Simulation summary

Within DFT (r2SCAN), YMg₃Cu [No. 107] is found to have an intraband plasma frequency of 5.35 eV, an RMS Fermi velocity of 6.28 ×10⁵ m/s, a ρ_0λ product of 11.4 ×10⁻¹⁶ Ω m², an ω_p,min of 4.10 eV, a largest principal plasma frequency of 5.88 eV and an electrical resistivity times electron mean free path (ρ·λ) for transport along the best axis of 9.99 ×10⁻¹⁶ Ω m².
CaLa4Sb5 [Immm] was studied in r2SCAN+rVV10, where its intraband plasma frequency equals 2.20 eV, its RMS Fermi velocity equals 3.54 ×10⁵ m/s, its ρ_0λ product equals 39.6 ×10⁻¹⁶ Ω m², its ω_p,min equals 1.84 eV, its largest principal plasma frequency equals 2.39 eV and its electrical resistivity times electron mean free path (ρ·λ) for transport along the best axis equals 33.3 ×10⁻¹⁶ Ω m².